With DFT-r2SCAN, we obtain for NaCoGeO4 (P2/m) a net moment of 0.00 μB per atom. With r2SCAN, harmonic, we obtain for NaTl2BiF6 (P2_1/c) (element: F) a lowest optical phonon at Γ (negative if imaginary) by r2SCAN of -41 cm⁻¹, a highest phonon at Γ without the LO shift by r2SCAN of 447 cm⁻¹, a lowest phonon among the waves that double the cell (negative if imaginary) by r2SCAN of -59 cm⁻¹, a most imaginary phonon (negative, or 0 if there is none) by r2SCAN of -59 cm⁻¹ and a top of the phonon spectrum by r2SCAN of 447 cm⁻¹.